{"formula": "Sn4AuIr2", "sg": "#166", "xc": "r²SCAN", "Drude plasma frequency [eV]": 5.58, "rms band velocity at the Fermi level [×10⁵ m/s]": 8.37, "product of resistivity and mean free path [×10⁻¹⁶ Ω m²]": 13.5, "ħω_p,min [eV]": 3.81, "maximum Drude plasma frequency [eV]": 6.28, "electrical resistivity times electron mean free path (ρ·λ) for transport along the best axis [×10⁻¹⁶ Ω m²]": 10.8}
{"formula": "CuRh4Ti3", "sg": "#123", "xc": "r²SCAN", "G [GPa]": 45.7, "Young's modulus E [GPa]": 128, "negative ratio of transverse to axial strain": 0.40, "mass density [g cm⁻³]": 9.09, "bulk modulus under hydrostatic loading [GPa]": 208, "AU": 4.6}
{"formula": "Zr4BaN6", "sg": "#63", "xc": "r2SCAN shifted to the HSE06 gap", "refractive index at 589 nm for light polarized along a": 3.41, "refractive index along the b axis at 589 nm": 3.33, "real part of the refractive index for E ∥ c at 589 nm": 3.10}
{"formula": "BiSe2", "sg": "#12", "xc": "r2SCAN+rVV10", "bulk modulus [GPa]": 27}
{"formula": "Ru2Sr2Ge2C", "sg": "#12", "case": "Mössbauer signal from 99Ru nuclei", "xc": "r²SCAN", "isomeric shift of ruthenium referred to Ru metal [mm/s]": -0.15, "Ru Mössbauer quadrupole coupling constant e²qQ [mm/s]": 0.17, "zz component of the Ru electric-field-gradient tensor in its principal axis system [×10²¹ V/m²]": 2.24, "asymmetry parameter of the electric field gradient at Ru": 0.86}
{"formula": "Ta3Ca2Li2O10", "sg": "#139", "xc": "r²SCAN", "remark": "metallic, and in good metals electrons carry most of the heat", "K/μ": 1.71, "longitudinal sound velocity [km/s]": 5.96, "S-wave velocity VS [km/s]": 3.41, "average elastic wave velocity vm [km/s]": 3.79, "θ_Debye [K]": 493, "lower limit of lattice thermal conductivity [W/(m K)]": 1.4}
{"formula": "Ir5WSc2B2", "sg": "#127", "xc": "r²SCAN", "Sc 3d PDOS per atom integrated over occupied states": 1.8, "centre of gravity of the occupied Sc 3d states with respect to the Fermi energy [eV]": -3.34, "W 5d PDOS per atom integrated over occupied states": 4.8, "centre of gravity of the occupied W 5d states with respect to the Fermi energy [eV]": -3.97, "Ir 5d PDOS per atom integrated over occupied states": 7.9, "centre of gravity of the occupied Ir 5d states with respect to the Fermi energy [eV]": -3.94}
{"formula": "Ag5PtPd2", "sg": "#71", "xc": "r²SCAN", "average volume per atom [Å3/atom]": 16}
{"formula": "BiZnFeO5", "sg": "P21/c", "xc": "r2SCAN+U shifted to the HSE06 gap", "n∞": 2.18, "electronic dielectric constant": 4.74, "index of refraction at 589 nm": 2.41, "long-wavelength refractive-index anisotropy": 0.191, "birefringence Δn at 589 nm": 0.212, "direct absorption onset at α = 1 μm⁻¹ [eV]": 1.93}
{"formula": "ZnCaGe", "sg": "#62", "xc": "r²SCAN", "Zn 3d PDOS per atom integrated over occupied states": 10, "centre of gravity of the occupied Zn 3d states with respect to the Fermi energy [eV]": -7.99, "Ge 4s PDOS per atom integrated over occupied states": 1.7, "centre of gravity of the occupied Ge 4s states with respect to the Fermi energy [eV]": -8.94, "Ge 4p PDOS per atom integrated over occupied states": 4.3, "centre of gravity of the occupied Ge 4p states with respect to the Fermi energy [eV]": -2.75}
{"formula": "PdIr3Hf4", "sg": "#6", "xc": "r²SCAN", "elastic stiffness C11 [GPa]": 247, "elastic stiffness C12 [GPa]": 179, "elastic stiffness C13 [GPa]": 164, "elastic stiffness C22 [GPa]": 300, "elastic stiffness C23 [GPa]": 153, "elastic stiffness C33 [GPa]": 171}
{"formula": "Sn2Cd2K3Rb", "sg": "#6", "xc": "HSE06", "calculated smallest direct gap [eV]": 0.67, "calculated E_gap with SO coupling [eV]": 0.35, "calculated lowest direct bandgap including spin-orbit interaction [eV]": 0.68}
{"formula": "ZrH2P2O8", "sg": "#110", "xc": "r²SCAN", "E_hull [meV atom⁻¹]": 2, "E_coh per atom [eV atom⁻¹]": 5.51, "mass density [g cm⁻³]": 2.71, "measured": "ZrH2P2O8 (γ): density = 2.79 g/cm³"}
{"formula": "ScMgPt4Ga2", "sg": "P4/mmm", "xc": "r²SCAN", "zz component of the Sc electric-field-gradient tensor in its principal axis system [×10²¹ V/m²]": 0.25, "asymmetry parameter of the electric field gradient at Sc": 0.00, "magnitude of e²qQ/h at the Sc site [MHz]": 1.31, "maximum scandium nuclear quadrupole resonance (NQR) frequency [MHz]": 0.281, "zz component of the Mg electric-field-gradient tensor in its principal axis system [×10²¹ V/m²]": 0.36, "asymmetry parameter of the electric field gradient at Mg": 0.00}
{"formula": "In3PtPd2Y3", "sg": "#189", "xc": "r²SCAN", "nearest-neighbour bond length d(Pt–In) [Å]": 2.78, "nearest-neighbour bond length d(Pd–In) [Å]": 2.87, "nearest-neighbour bond length d(Y–Pd) [Å]": 3.03}
{"formula": "SnGe2Se6", "sg": "#15", "xc": "r2SCAN+rVV10 shifted to the HSE06 gap", "n∞": 2.74, "electronic dielectric constant": 7.52, "index of refraction at 589 nm": 3.22, "long-wavelength refractive-index anisotropy": 0.160, "birefringence Δn at 589 nm": 0.178, "direct absorption onset at α = 1 μm⁻¹ [eV]": 2.11}
{"formula": "Mn2RaO3", "sg": "#71", "xc": "r2SCAN+U", "VB1–VB2 splitting in the spin channel of the VBM [eV]": 0.30}
{"formula": "Ga3ZnSr4", "sg": "#25", "xc": "r²SCAN", "elastic stiffness C11 [GPa]": 75.0, "elastic stiffness C12 [GPa]": 14.6, "elastic stiffness C13 [GPa]": 17.8, "elastic stiffness C22 [GPa]": 51.1, "elastic stiffness C23 [GPa]": 26.7, "elastic stiffness C33 [GPa]": 34.3}
{"formula": "BiAgFr2I6", "sg": "#225", "xc": "r2SCAN+rVV10", "nearest-neighbour bond length d(Ag–I) [Å]": 2.96, "nearest-neighbour bond length d(Bi–I) [Å]": 3.06, "nearest-neighbour bond length d(Fr–I) [Å]": 4.26}
{"formula": "C14H24Cl12MnN8Nb6", "sg": "#225", "xc": "HSE06", "calculated smallest direct gap [eV]": 1.65}
{"formula": "TaK3Cl2F6", "sg": "#164", "xc": "r2SCAN shifted to the HSE06 gap", "direct absorption onset at α = 1 μm⁻¹ [eV]": 5.33, "calculated offset of the absorption onset above the band gap [eV]": 0.01, "direct absorption onset at α = 10 μm⁻¹ [eV]": 8.13, "α_dir(589 nm) [per μm]": 0.00, "η_max of an ideal 0.5 μm thick solar cell (direct transitions only) [%]": 0.0}
{"formula": "Zr3Pd2In", "sg": "P4/mmm", "xc": "r²SCAN", "zz component of the Pd electric-field-gradient tensor in its principal axis system [×10²¹ V/m²]": -1.13, "asymmetry parameter of the electric field gradient at Pd": 0.00, "magnitude of e²qQ/h at the Pd site [MHz]": 18.0, "maximum palladium nuclear quadrupole resonance (NQR) frequency [MHz]": 5.39, "zz component of the In electric-field-gradient tensor in its principal axis system [×10²¹ V/m²]": -14.2, "asymmetry parameter of the electric field gradient at In": 0.00}
{"formula": "YCa2SrTe4", "sg": "#10", "xc": "r2SCAN+rVV10", "calculated band-gap energy [eV]": 0.0}
{"formula": "Sc2Sb", "sg": "#139", "xc": "r²SCAN", "scandium 3d density of states at the Fermi energy per eV per scandium atom": 1.17, "antimony 5s density of states at the Fermi energy per eV per antimony atom": 0.005, "antimony 5p density of states at the Fermi energy per eV per antimony atom": 0.057}